DFT results

Within r2SCAN+rVV10, SOCl<sub>2</sub> on clean Ru(0001) (coverage 0.99 per nm², reacted: split into SO (on Ru) and 2 × Cl (on Ru), 2 S-Cl bonds opened) is found to have a net Bader charge on the adsorbate's original atoms of -1.58 e and a work function change on adsorption of 0.06 eV. Within r2SCAN+rVV10, Br<sub>2</sub> on clean Co(0001) (coverage 1.19 per nm², reacted: split into 2 × Br (on Co), 1 Br-Br bond opened) is found to have a net Bader charge on the adsorbate's original atoms of -0.92 e, a work function change on adsorption of -0.21 eV and a magnitude of the adsorbate's Hirshfeld spin moment of 0.17 μB.